DFT results

Within r²SCAN, Ga5 Ir1 Zr1 (P4/mmm) ((001) biaxial strain, ε = +1%) (remark: doubtful) is found to have a strain energy Es of 2.026 meV/atom.
Within r2SCAN+D3(BJ)-ATM, molybdenum digermanide (MoGe₂) (P6₂22) ((0001) biaxial strain, ε = +0.75%) is found to have a strain energy Es of 1.687 meV/atom and a mean in-plane stress (negative in compression) of 2.366 GPa.
NiAs-type ScTe (P63/mmc) (-0.8% uniaxial strain along [11-20]) was studied in MACE-MPA-0 (machine-learned potential), where its strain energy Es equals 0.282 meV/atom and its uniaxial stress (+ tensile, − compressive) equals -0.442 GPa.
Cu2 La2 Pb1 Sn1 (P6̄m2) ((0001) biaxial strain, ε = -0.8%) was studied in PET-OMAD-S (machine-learned potential), where its strain energy Es equals 1.248 meV/atom and its mean in-plane stress (negative in compression) equals -1.057 GPa.
Within PET-OMat-S (machine-learned potential), Ni2 Pd1 Pt2 Ru1 (P4/mmm) ((001) in-plane biaxial strain of +2%, no out-of-plane cell relaxation) is found to have a strain energy Es of 15.64 meV/atom and a mean in-plane stress (negative in compression) of 8.733 GPa.
Ge3 Pb4 Sn1 (Cmm2) ((100) biaxial strain, ε = +2%) was studied in PBEsol (remark: doubtful), where its strain energy Es equals 4.031 meV/atom.
Within rVV10, H1 I2 Sc1 (R3m) (shear strain of +1.5% between the [11̄00] and [0001] directions) is found to have a strain energy Es of 0.134 meV/atom, a shearing stress (τ) of 0.122 GPa and a harmonic mean of the directional hole effective masses of 1.253 mₑ.
Within PBEsol, Hg7O3Cl2 (Pbcm) (+1% biaxial strain in the (001) plane) is found to have a strain energy Es of 0.886 meV/atom and a mean in-plane stress (negative in compression) of 0.649 GPa.
Within SCAN+rVV10, N2 O1 Zr2 (I4/mmm) ((100) in-plane biaxial strain of +3%, no out-of-plane cell relaxation) is found to have a strain energy Es of 33.23 meV/atom and a mean in-plane stress (negative in compression) of 9.765 GPa.
Within SevenNet-l3i5 (machine-learned potential), PdAu4Ag3 (I4/mmm) (+2.4% biaxial strain in the (001) plane, other dimensions held) is found to have a strain energy Es of 15.39 meV/atom and a mean in-plane stress (negative in compression) of 5.423 GPa.
Ni3Si (Pm-3m) (+2% biaxial strain in the (110) plane) was studied in GFN1-xTB (tight binding), where its strain energy Es equals 3.394 meV/atom and its mean in-plane stress (negative in compression) equals 1.417 GPa.
Ag2 Ca3 Ga1 (P4/mmm) ((100) biaxial strain, ε = -1%) was studied in PET-MAD-S 1.6 (machine-learned potential), where its strain energy Es equals 1.113 meV/atom and its mean in-plane stress (negative in compression) equals -0.671 GPa.
C1 N4 O1 Zr6 (C2) ((001) biaxial strain, ε = +3%) was studied in PET-OMat-S (machine-learned potential), where its strain energy Es equals 24.99 meV/atom and its mean in-plane stress (negative in compression) equals 10.71 GPa.
Within rVV10, rock-salt TaC (Fm-3m) (+1.6% biaxial strain in the (001) plane) (remark: doubtful) is found to have a strain energy Es of 13.34 meV/atom.
Within PET-MAD-S 1.6 (machine-learned potential), C4 Lu1 Mn4 Sc1 (F222) ((001) biaxial strain, ε = +1.2%) is found to have a strain energy Es of 2.952 meV/atom and a mean in-plane stress (negative in compression) of 3.724 GPa.
Within MACE-MPA-0 (machine-learned potential), chromium monosilicide (CrSi) (P2₁/c) ([100] axis strained uniaxially by -3%) is found to have a strain energy Es of 7.152 meV/atom and a uniaxial stress (+ tensile, − compressive) of -5.974 GPa.